Simulation summary

Crystal & Theory & Remark & Result \\
\hline
cation-first In$_{4}$PAs$_{3}$/AlGa$_{3}$Sb$_{4}$ interface with AlGa$_{3}$Sb$_{4}$ under −1% strain & HSE06 with PBE spin-orbit shift and PBE potential alignment & positive if it keeps its carrier in the second material & valence-band discontinuity ΔE$_{V}$ 0.590 eV; conduction band edge offset -0.899 eV \\
cation-first AlP/SiGe interface with SiGe under +2.2% strain & our DFT code (PBE) & positive if it keeps its carrier in the second material & valence-band discontinuity ΔE$_{V}$ 1.30 eV; conduction band edge offset -0.113 eV \\
cation-first MgCd$_{3}$S$_{3}$Te/InAs interface with InAs under −2.5% strain & VASP (LAK) & positive if it keeps its carrier in the second material & valence-band discontinuity ΔE$_{V}$ 1.47 eV; conduction band edge offset -0.264 eV \\
AlGaPAs on Ga4PAs3 at +0% strain, cation first & our DFT code (PBE) & positive if it keeps its carrier in the second material & valence-band discontinuity ΔE$_{V}$ 0.321 eV; conduction band edge offset 0.153 eV \\
MgCdTe2 on InAs at +0% strain, cation first & our DFT code (PBE) & positive if it keeps its carrier in the second material & valence-band discontinuity ΔE$_{V}$ 0.552 eV; conduction band edge offset 1.01 eV \\
AlGaAs$_{2}$-on-GaAs stack (GaAs strain +0%, anion-first sequence) & VASP (LAK) & positive if it keeps its carrier in the second material & valence-band discontinuity ΔE$_{V}$ 0.284 eV; conduction band edge offset 0.0989 eV \\
cation-first AlInAs$_{2}$/GaInAs$_{2}$ interface with GaInAs$_{2}$ under +1% strain & our DFT code (LDA) & positive if it keeps its carrier in the second material & valence-band discontinuity ΔE$_{V}$ 0.206 eV; conduction band edge offset 0.615 eV \\
cation-first GaSb/AlGa$_{3}$Sb$_{4}$ interface with AlGa$_{3}$Sb$_{4}$ under +0.9% strain & HSE06 with PBE spin-orbit shift and PBE potential alignment & positive if it keeps its carrier in the second material & valence-band discontinuity ΔE$_{V}$ -0.117 eV; conduction band edge offset -0.173 eV \\
AlIn3PAs3 on AlGaAsSb at +0.95% strain, cation first & our DFT code (PBE) & positive if it keeps its carrier in the second material & valence-band discontinuity ΔE$_{V}$ 0.434 eV; conduction band edge offset -0.209 eV \\
cation-first AlSb/GaInPAs interface with GaInPAs under +0.9% strain & VASP (LAK) & positive if it keeps its carrier in the second material & valence-band discontinuity ΔE$_{V}$ -0.766 eV; conduction band edge offset 0.433 eV \\
cation-first AlGaPAs/SiGe$_{3}$ interface with SiGe$_{3}$ under −1.2% strain & our DFT code (PBE) & positive if it keeps its carrier in the second material & valence-band discontinuity ΔE$_{V}$ 1.13 eV; conduction band edge offset -0.0637 eV \\
In$_{4}$AsSb$_{3}$-on-AlGaSb$_{2}$ stack (AlGaSb$_{2}$ strain −1%, anion-first sequence) & VASP (PBE) & positive if it keeps its carrier in the second material & valence-band discontinuity ΔE$_{V}$ -0.311 eV; conduction band edge offset -0.592 eV \\
CdS on GaIn3As4 at +0% strain, cation first & our DFT code (r2SCAN) & positive if it keeps its carrier in the second material & valence-band discontinuity ΔE$_{V}$ 1.27 eV; conduction band edge offset 0.0362 eV \\
cation-first MgCd$_{3}$S$_{3}$Te/Ga$_{3}$InAs$_{3}$Sb interface with Ga$_{3}$InAs$_{3}$Sb under −1.5% strain & VASP (LAK) & positive if it keeps its carrier in the second material & valence-band discontinuity ΔE$_{V}$ 1.68 eV; conduction band edge offset -0.479 eV \\
cation-first Al$_{3}$InP$_{2}$As$_{2}$/SiGe$_{6}$Sn interface with SiGe$_{6}$Sn under −0.8% strain & our DFT code (r2SCAN) & positive if it keeps its carrier in the second material & valence-band discontinuity ΔE$_{V}$ 1.33 eV \\
cation-first InAs/GaInAs$_{2}$ interface with GaInAs$_{2}$ under +0.25% strain & VASP (LAK) & positive if it keeps its carrier in the second material & valence-band discontinuity ΔE$_{V}$ -0.110 eV; conduction band edge offset -0.0436 eV \\